DFT results

Q: What does harmonic transition-state theory on RPBE//rev-vdW-DF2 give for TaCl* + H* → Ta* + HCl* on the silicon-terminated (10-12) surface of TaSi<sub>2</sub>?
A: The log10 of the forward rate coefficient in s⁻¹ per surface site at 200 °C, for unit coverages of the reactants is -18.3, the log10 of the forward rate coefficient in s⁻¹ per surface site at 300 °C, for unit coverages of the reactants is -12.8, the log10 of the forward rate coefficient in s⁻¹ per surface site at 400 °C, for unit coverages of the reactants is -9.0 and the lg(k<sub>rev</sub>/s⁻¹) at 300 °C, site-normalised, unit coverages is 8.9.

Task: estimate the HSE06 hybrid DFT result for the Cr<sub>In</sub> defect in cubic In<sub>2</sub>O<sub>3</sub> (charge +1, spin 1, on the In site with 6 O at a mean 2.19 Å, about C2 symmetry, nucleus: Cr with 6 O at 1.90 to 2.12 Å, part of the defect and with the most spin) (remark: not checked against measurements).
Answer: nuclear quadrupole coupling e²qQ/h of ⁵³Cr 25.0 MHz and electric field gradient asymmetry parameter 0.16

Task: estimate the r2SCAN meta-GGA result for a Ga atom (bonded to 4 O; 2.62 Å from the defect) at interstitial H (charge -1; as a hydroxyl; nearest metals Zn at 2.4 Å, Zn at 2.4 Å, Ga at 2.6 Å, In at 2.9 Å and In at 3.5 Å) in amorphous InGaZnO4 of low density (5.24 g/cm³) (remark: not checked against measurements; a learned potential made the glass; it may ionize in a larger cell; metals trap two of the electrons, and in HSE06 such forms are almost never as stable as charge +1; without the cell's charged background, about 0.2 eV higher per unit of positive charge; with the core hole its sign may differ).
Answer: initial-state Ga 1s core-level shift (CLS) from the mean Ga binding energy in the defect-free film -0.53 eV and initial-state chemical shift of the Ga 1s XPS binding energy from the same atom's defect-free value -0.17 eV

Q: What does harmonic transition-state theory on RPBE//rev-vdW-DF2 give for the elementary step CH<sub>3</sub>NH<sub>2</sub>* → CH<sub>3</sub>NH* + H* at the Al/Co-terminated (110) surface of CoAl?
A: The log10 k<sub>fwd</sub> (s⁻¹) at 200 °C is 3.2, the log10 k<sub>fwd</sub> (s⁻¹) at 300 °C is 4.9, the log10 k<sub>fwd</sub> (s⁻¹) at 400 °C is 6.1, the lg(k<sub>rev</sub>/s⁻¹) at 300 °C, site-normalised, unit coverages is 2.6 and the log10 of the reactive uptake coefficient per gas-surface collision at T = 300 °C is -8.4.

Task: estimate the r2SCAN+rVV10 result for the removal of one surface atom as WO2(g) on initially bare W(110), after adsorbing 14.2 O per nm² (0.85 nm² cell) (remark: not checked against measurements; an upper bound).
Answer: lowest removal energy found among the sites, with any ligands supplied by the surface 10.09 eV

Task: estimate the HSE06 hybrid DFT result for monoclinic P21/c Hf<sub>0.5</sub>Zr<sub>0.5</sub>O<sub>2</sub> with 9.38% cation-site Ca doping and 4.69% of O sites vacant for charge compensation (0 GPa, Zr<sub>15</sub>Hf<sub>14</sub>Ca<sub>3</sub>O<sub>61</sub> quasirandom supercell, single configuration) (remark: not checked against measurements).
Answer: mean optical dielectric constant 4.21

Q: What does LAK ΔSCF on r2SCAN geometries give for the nearest metal to an H on metal at interstitial H (charge -1) in amorphous 1:3:2 indium-gallium-zinc oxide (remark: not checked against measurements; a learned potential made the glass; some sites aren't minima in HSE06; some sites include a lasting rearrangement of the glass; most sites probably have a lower form)?
A: The 1σ of the Zn 2p CLS (N = 10 sites with Zn as that atom) is 0.26 eV.

Q: What does r2SCAN+rVV10 give for an unsupported ultrathin film of rutile-phase SnO<sub>2</sub> (P42/mnm) consisting of 4 cation planes parallel to (110) (+2% in-plane biaxial strain, unpassivated) (remark: not checked against measurements)?
A: The in-plane σ<sub>bulk</sub> parallel to the 3.27 Å cell edge at the same strain (σ > 0 in tension) is 9.67 GPa, the bulk in-plane stress normal to the 3.27 Å cell axis at the film's strain (negative if compressive) is 10.34 GPa, the magnitude of the in-plane shear stress along the 3.27 Å cell edge in the bulk crystal at the same strain is 0.01 GPa, the surface stress along the 3.27 Å cell edge (tensile positive) is 3.34 N/m, the surface stress perpendicular to the 3.27 Å cell edge (tensile positive) is -1.40 N/m and the abs. shear surface stress (along the 3.27 Å cell axis) is 0.00 N/m.

Task: estimate the r2SCAN meta-GGA result for chlorine on the copper sublattice at the γ<sub>us</sub> configuration for (110) slip by 1/2[1-10] in Cu (Fm-3m) (remark: not checked against measurements).
Answer: ΔE<sub>seg</sub> (site adjacent to the fault plane, nearest position, negative = segregation favored) -0.743 eV

Q: What does ωB97M-V//ωB97X-D3(BJ) give for the gas-phase dissociative ionization e⁻ + Si(NMe2)2(OEt) → Si(NMe2)2⁺ + OEt + 2 e⁻ (remark: not checked against measurements; a structure keeps a stray imaginary mode)?
A: The thermodynamic threshold (T = 0 K) is 10.28 eV.

Task: estimate the r2SCAN+rVV10 result for rs-MgO (16-f.u. supercell, 1 Mg replaced with Be) ((001)-oriented film under -2% biaxial strain, space group Cm) (remark: not checked against measurements).
Answer: average length of the bonds to magnesium 2.066 Å, shortest Mg–ligand distance 2.004 Å, effective number of neighbours coordinating magnesium 5.9, largest deviation of Mg from its ideal lattice site 0.08 Å, average length of the bonds to beryllium 1.696 Å and shortest Be–ligand distance 1.691 Å

Task: estimate the r2SCAN+rVV10 result for tetragonal (P42/nmc) HfO<sub>2</sub>:Ba with Ba at a cation-site fraction of 3.12% and compensating V_O at an O-site fraction of 1.56% (0 GPa, Hf<sub>31</sub>BaO<sub>63</sub> quasirandom supercell, single configuration) (remark: the tetragonal cell is distorted, and is tetragonal only on average).
Answer: volume per cation site 33.31 Å³